1. amorphous In-Ga mixed oxide with a molar In-to-Ga ratio of 1:5, O atom (bonded to 1 In and 2 Ga at 1.91 to 2.06 Å), defect-free, quenched sample 5: r²SCAN (remark: such values missed their lab check; a learned potential made the glass) ¹⁷O quadrupolar coupling constant C_Q 4.94 MHz, electric-field-gradient (EFG) asymmetry η 0.21
2. amorphous In-Ga mixed oxide with a molar In-to-Ga ratio of 1:2, O atom (bonded to 3 In; 3.24 Å from the defect) at an O vacancy (charge +2; the missing O was bonded to 1 In and 2 Ga; nearest metals Ga at 2.4 Å, In at 2.5 Å, Ga at 2.5 Å, In at 3.1 Å and Ga at 3.6 Å): r²SCAN (remark: such values missed their lab check; a learned potential made the glass; includes a lasting rearrangement of the glass) ¹⁷O quadrupolar coupling constant C_Q 3.29 MHz, electric-field-gradient (EFG) asymmetry η 0.88
3. amorphous Ga-Zn mixed oxide with a molar Ga-to-Zn ratio of 1:5, O atom (bonded to 5 Zn at 2.01 to 2.13 Å), defect-free, quenched sample 3: HSE06 on r2SCAN geometries (remark: such values missed their lab check; a learned potential made the glass) ¹⁷O quadrupolar coupling constant C_Q 2.60 MHz
4. In-Ga-Zn oxide (amorphous, 2:1:3 metal atomic ratio), O atom (bonded to 2 In, 1 Ga and 1 Zn; 3.06 Å from the defect) at interstitial H (charge -1; as H on metal; nearest metals In at 1.9 Å, In at 2.0 Å, In at 3.0 Å, Zn at 3.5 Å and Zn at 3.6 Å): r²SCAN (remark: such values missed their lab check; a learned potential made the glass; usually not the lowest form at this charge; includes a lasting rearrangement of the glass) ¹⁷O quadrupolar coupling constant C_Q -2.55 MHz, electric-field-gradient (EFG) asymmetry η 0.70
5. amorphous In-Ga-Zn oxide (In:Ga:Zn = 3:1:1), O atom (bonded to 1 In, 1 Ga and 1 Zn; 2.82 Å from the defect) at interstitial H (charge +1; as a hydroxyl; nearest metals Zn at 2.4 Å, In at 2.6 Å, In at 2.7 Å, In at 2.8 Å and In at 3.4 Å): HSE06 on r2SCAN geometries (remark: such values missed their lab check; a learned potential made the glass) ¹⁷O quadrupolar coupling constant C_Q 5.43 MHz
6. amorphous In-Ga-Zn oxide (In:Ga:Zn = 2:3:1), O atom (bonded to 3 In and 1 Zn at 1.96 to 2.20 Å), defect-free, quenched sample 7: r²SCAN (remark: such values missed their lab check; a learned potential made the glass) ¹⁷O quadrupolar coupling constant C_Q -2.46 MHz, electric-field-gradient (EFG) asymmetry η 0.22
7. amorphous In-Ga-Zn oxide (In:Ga:Zn = 5:1:3), O atom (bonded to 3 In and 1 Zn; 2.89 Å from the defect) at an O vacancy (charge +2; the missing O was bonded to 2 In and 2 Zn; nearest metals In at 2.1 Å, Zn at 2.2 Å, In at 2.6 Å, Zn at 2.8 Å and In at 3.4 Å): LAK on r2SCAN geometries (remark: such values missed their lab check; a learned potential made the glass) ¹⁷O quadrupolar coupling constant C_Q -2.57 MHz
8. amorphous In-Ga-Zn oxide (In:Ga:Zn = 1:3:2), O atom (bonded to 2 Ga and 2 Zn; 3.48 Å from the defect) at interstitial H (charge -1; as a hydroxyl; nearest metals Zn at 2.4 Å, Ga at 2.4 Å, In at 2.7 Å, Zn at 2.8 Å and Zn at 2.8 Å): r²SCAN (remark: such values missed their lab check; a learned potential made the glass; metals trap two of the electrons, and in HSE06 such forms are almost never as stable as charge +1) ¹⁷O quadrupolar coupling constant C_Q 3.02 MHz, electric-field-gradient (EFG) asymmetry η 0.11
9. amorphous Ga-Zn mixed oxide with a molar Ga-to-Zn ratio of 1:2, O atom (bonded to 1 Ga and 3 Zn; 3.19 Å from the defect) at an O vacancy (charge 0; the missing O was bonded to 2 Ga and 1 Zn; nearest metals Zn at 1.5 Å, Ga at 1.9 Å, Ga at 2.4 Å, Ga at 2.9 Å and Zn at 3.2 Å): LAK on r2SCAN geometries (remark: such values missed their lab check; a learned potential made the glass; includes a lasting rearrangement of the glass) ¹⁷O quadrupolar coupling constant C_Q -2.07 MHz
10. amorphous Ga-Zn oxide (Ga:Zn = 2:1), O atom (bonded to 1 Ga and 2 Zn; to 2 Ga and 2 Zn without the defect; 3.27 Å from the defect) at an O vacancy (charge 0; the missing O was bonded to 3 Ga; nearest metals Ga at 1.3 Å, Ga at 1.8 Å, Ga at 2.9 Å, Zn at 3.4 Å and Ga at 3.5 Å): HSE06 on r2SCAN geometries (remark: such values missed their lab check; a learned potential made the glass; includes a lasting rearrangement of the glass) ¹⁷O quadrupolar coupling constant C_Q 5.00 MHz
11. amorphous In-Ga oxide (In:Ga = 2:1), O atom (bonded to 3 In and 1 Ga; 3.20 Å from the defect) at interstitial H (charge +1; as a hydroxyl; nearest metals Ga at 2.4 Å, In at 2.6 Å, Ga at 2.8 Å, Ga at 2.9 Å and In at 3.0 Å): r²SCAN (remark: such values missed their lab check; a learned potential made the glass) ¹⁷O quadrupolar coupling constant C_Q 3.18 MHz, electric-field-gradient (EFG) asymmetry η 0.84
12. amorphous In-Ga oxide (In:Ga = 3:1), O atom (bonded to 3 In and 1 Ga; 2.51 Å from the defect) at interstitial H (charge -1; as H on metal; nearest metals Ga at 1.7 Å, In at 2.0 Å, Ga at 2.6 Å, In at 3.6 Å and Ga at 3.7 Å): r²SCAN (remark: such values missed their lab check; a learned potential made the glass; usually not the lowest form at this charge) ¹⁷O quadrupolar coupling constant C_Q 2.36 MHz, electric-field-gradient (EFG) asymmetry η 0.88
13. amorphous In-Zn mixed oxide with a molar In-to-Zn ratio of 2:1, O atom (bonded to 4 In; 3.44 Å from the defect) at an O vacancy holding one H (charge -1; as H on metal; the missing O was bonded to 4 In; nearest metals In at 1.7 Å, In at 2.4 Å, In at 2.5 Å, In at 2.5 Å and Zn at 2.8 Å): LAK on r2SCAN geometries (remark: such values missed their lab check; a learned potential made the glass; it may ionize in a larger cell; metals trap two of the electrons, and in HSE06 such forms are almost never as stable as charge +1; includes a lasting rearrangement of the glass) ¹⁷O quadrupolar coupling constant C_Q -2.30 MHz
14. amorphous Ga-Zn mixed oxide with a molar Ga-to-Zn ratio of 5:1, O atom (bonded to 3 Ga at 1.86 to 1.92 Å) (the higher in coupling of 2 such), defect-free, quenched sample 3: HSE06 on r2SCAN geometries (remark: such values missed their lab check; a learned potential made the glass) ¹⁷O quadrupolar coupling constant C_Q 5.45 MHz
15. amorphous In-Ga-Zn oxide (In:Ga:Zn = 1:2:1), O atom (bonded to 1 In, 1 Ga and 1 Zn; 3.54 Å from the defect) at an O vacancy (charge +2; the missing O was bonded to 2 In, 1 Ga and 1 Zn; nearest metals In at 2.3 Å, In at 2.5 Å, Ga at 2.5 Å, Zn at 2.5 Å and In at 3.3 Å): r²SCAN (remark: such values missed their lab check; a learned potential made the glass) ¹⁷O quadrupolar coupling constant C_Q 3.50 MHz, electric-field-gradient (EFG) asymmetry η 0.14
16. In-Ga-Zn oxide (amorphous, 4:1:1 metal atomic ratio), O atom (bonded to 2 In and 1 Zn; to 3 In and 2 Zn without the defect; 3.03 Å from the defect) at an O vacancy (charge +2; the missing O was bonded to 2 In and 1 Zn; nearest metals In at 2.3 Å, Zn at 2.4 Å, In at 2.6 Å, Zn at 2.9 Å and In at 3.1 Å): r²SCAN (remark: such values missed their lab check; a learned potential made the glass) ¹⁷O quadrupolar coupling constant C_Q -2.84 MHz, electric-field-gradient (EFG) asymmetry η 0.66
17. In-Ga-Zn oxide (amorphous, 1:1:4 metal atomic ratio), O atom (bonded to 1 In, 1 Ga and 2 Zn; 2.51 Å from the defect) at an O vacancy (charge 0; the missing O was bonded to 2 Ga and 2 Zn; nearest metals Ga at 1.5 Å, Ga at 1.6 Å, Zn at 2.5 Å, Zn at 2.8 Å and Zn at 3.3 Å): HSE06 on r2SCAN geometries (remark: such values missed their lab check; a learned potential made the glass; includes a lasting rearrangement of the glass; the sign means little, as η is near 1) ¹⁷O quadrupolar coupling constant C_Q 1.95 MHz
18. amorphous In-Zn mixed oxide with a molar In-to-Zn ratio of 1:3, O atom (bonded to 2 In and 1 Zn; to 2 In and 2 Zn without the defect; 2.89 Å from the defect) at an O vacancy holding one H (charge -1; as H on metal; the missing O was bonded to 3 In and 1 Zn; nearest metals Zn at 1.8 Å, In at 1.9 Å, Zn at 2.0 Å, In at 2.8 Å and In at 3.7 Å): HSE06 on r2SCAN geometries (remark: such values missed their lab check; a learned potential made the glass; it may ionize in a larger cell; metals trap two of the electrons, and in HSE06 such forms are almost never as stable as charge +1; includes a lasting rearrangement of the glass) ¹⁷O quadrupolar coupling constant C_Q 4.54 MHz
19. In-Ga-Zn oxide (amorphous, 1:3:6 metal atomic ratio), O atom (bonded to 1 In, 1 Ga and 2 Zn; 3.51 Å from the defect) at interstitial H (charge +1; as a hydroxyl; nearest metals Zn at 2.3 Å, Zn at 2.4 Å, Zn at 2.8 Å, Zn at 2.9 Å and In at 2.9 Å): LAK on r2SCAN geometries (remark: such values missed their lab check; a learned potential made the glass) ¹⁷O quadrupolar coupling constant C_Q 1.78 MHz
20. amorphous In-Ga-Zn oxide (In:Ga:Zn = 3:1:2), O atom (bonded to 3 In and 1 Zn; to 2 In and 1 Zn without the defect; 2.50 Å from the defect) at interstitial H (charge -1; as H on metal; nearest metals In at 1.9 Å, In at 2.0 Å, Zn at 2.3 Å, Zn at 2.8 Å and In at 3.2 Å): r²SCAN (remark: such values missed their lab check; a learned potential made the glass; usually not the lowest form at this charge) ¹⁷O quadrupolar coupling constant C_Q 3.24 MHz, electric-field-gradient (EFG) asymmetry η 0.29
21. amorphous In-Ga-Zn oxide (In:Ga:Zn = 1:1:2), O atom (bonded to 1 Ga and 3 Zn at 1.85 to 2.15 Å), defect-free, quenched sample 8: r²SCAN (remark: such values missed their lab check; a learned potential made the glass) ¹⁷O quadrupolar coupling constant C_Q 2.67 MHz, electric-field-gradient (EFG) asymmetry η 0.59
22. amorphous Ga-Zn mixed oxide with a molar Ga-to-Zn ratio of 1:1, O atom (bonded to 2 Ga and 2 Zn; 3.83 Å from the defect) at interstitial H (charge -1; as a hydroxyl; nearest metals Zn at 2.2 Å, Ga at 2.5 Å, Zn at 2.5 Å, Zn at 2.7 Å and Ga at 3.0 Å): HSE06 on r2SCAN geometries (remark: such values missed their lab check; a learned potential made the glass; metals trap two of the electrons; the sign means little, as η is near 1) ¹⁷O quadrupolar coupling constant C_Q -3.42 MHz
23. amorphous In-Zn mixed oxide with a molar In-to-Zn ratio of 5:1, O atom (of a hydroxyl; neighbours Zn at 2.09 Å (which has 4 O), In at 2.19 Å (5 O), In at 2.28 Å (5 O); H at 1.016 Å; 1.02 Å from the defect) at interstitial H (charge -1; as a hydroxyl; nearest metals Zn at 2.5 Å, In at 2.7 Å, In at 2.9 Å, In at 2.9 Å and In at 3.1 Å): r²SCAN (remark: such values missed their lab check; a learned potential made the glass; it may ionize in a larger cell; metals trap two of the electrons, and in HSE06 such forms are almost never as stable as charge +1; includes a lasting rearrangement of the glass) ¹⁷O quadrupolar coupling constant C_Q -4.10 MHz, electric-field-gradient (EFG) asymmetry η 0.34
24. amorphous In-Zn mixed oxide with a molar In-to-Zn ratio of 1:2, O atom (bonded to 2 In and 2 Zn at 1.97 to 2.27 Å), defect-free, quenched sample 3: HSE06 on r2SCAN geometries (remark: such values missed their lab check; a learned potential made the glass; the sign means little, as η is near 1) ¹⁷O quadrupolar coupling constant C_Q 2.30 MHz
25. amorphous In-Ga-Zn oxide (In:Ga:Zn = 1:4:1), O atom (bonded to 3 Ga and 1 Zn; 3.95 Å from the defect) at interstitial H (charge +1; as a hydroxyl; nearest metals Ga at 2.4 Å, Zn at 2.5 Å, In at 2.6 Å, In at 2.8 Å and Zn at 3.4 Å): HSE06 on r2SCAN geometries (remark: such values missed their lab check; a learned potential made the glass) ¹⁷O quadrupolar coupling constant C_Q 3.55 MHz
26. In-Ga-Zn oxide (amorphous, 3:2:1 metal atomic ratio), O atom (bonded to 1 In and 2 Ga; 2.56 Å from the defect) at interstitial H (charge -1; as H on metal; nearest metals In at 1.8 Å, Ga at 2.4 Å, Ga at 2.9 Å, In at 2.9 Å and Zn at 3.0 Å): HSE06 on r2SCAN geometries (remark: such values missed their lab check; a learned potential made the glass; usually not the lowest form at this charge) ¹⁷O quadrupolar coupling constant C_Q 5.96 MHz
27. amorphous In-Zn mixed oxide with a molar In-to-Zn ratio of 1:5, O atom (bonded to 1 In and 3 Zn; 3.89 Å from the defect) at an O vacancy (charge +2; the missing O was bonded to 2 In and 2 Zn; nearest metals Zn at 2.0 Å, In at 2.4 Å, Zn at 2.6 Å, In at 2.9 Å and Zn at 3.3 Å): LAK on r2SCAN geometries (remark: such values missed their lab check; a learned potential made the glass) ¹⁷O quadrupolar coupling constant C_Q 1.52 MHz
28. In-Ga-Zn oxide (amorphous, 2:1:2 metal atomic ratio), O atom (bonded to 2 In and 1 Zn; 2.80 Å from the defect) at an O vacancy (charge +2; the missing O was bonded to 2 In, 1 Ga and 1 Zn; nearest metals Ga at 1.6 Å, Zn at 2.1 Å, In at 2.6 Å, In at 2.8 Å and Zn at 3.4 Å): HSE06 on r2SCAN geometries (remark: such values missed their lab check; a learned potential made the glass) ¹⁷O quadrupolar coupling constant C_Q 6.26 MHz
29. amorphous Ga2O3, O atom (bonded to 3 Ga; 2.46 Å from the defect) at an O vacancy holding two H (charge 0; as two H on metals; the missing O was bonded to 3 Ga; nearest metals Ga at 1.6 Å, Ga at 2.0 Å, Ga at 2.1 Å, Ga at 3.0 Å and Ga at 3.6 Å): HSE06 on r2SCAN geometries (remark: such values missed their lab check; a learned potential made the glass) ¹⁷O quadrupolar coupling constant C_Q 5.70 MHz
30. amorphous In-Zn oxide (In:Zn = 1:1), O atom (bonded to 3 In and 1 Zn; 3.03 Å from the defect) at an O vacancy (charge +2; the missing O was bonded to 3 In and 1 Zn; nearest metals Zn at 1.8 Å, In at 2.5 Å, In at 2.7 Å, In at 2.7 Å and Zn at 3.0 Å): r²SCAN (remark: such values missed their lab check; a learned potential made the glass; includes a lasting rearrangement of the glass; the sign means little, as η is near 1) ¹⁷O quadrupolar coupling constant C_Q -1.36 MHz, electric-field-gradient (EFG) asymmetry η 0.93
31. amorphous In2O3, O atom (bonded to 4 In; 3.01 Å from the defect) at an O vacancy holding two H (charge 0; as two H on metals; the missing O was bonded to 3 In; nearest metals In at 2.2 Å, In at 2.3 Å, In at 2.4 Å, In at 3.2 Å and In at 3.2 Å): r²SCAN (remark: such values missed their lab check; a learned potential made the glass) ¹⁷O quadrupolar coupling constant C_Q -2.29 MHz, electric-field-gradient (EFG) asymmetry η 0.76
32. In-Ga-Zn oxide (amorphous, 10:1:1 metal atomic ratio), O atom (bonded to 4 In; 2.97 Å from the defect) at an O vacancy (charge +2; the missing O was bonded to 4 In; nearest metals In at 2.2 Å, In at 2.4 Å, In at 2.7 Å, In at 2.8 Å and In at 3.5 Å): r²SCAN (remark: such values missed their lab check; a learned potential made the glass) ¹⁷O quadrupolar coupling constant C_Q 4.24 MHz, electric-field-gradient (EFG) asymmetry η 0.42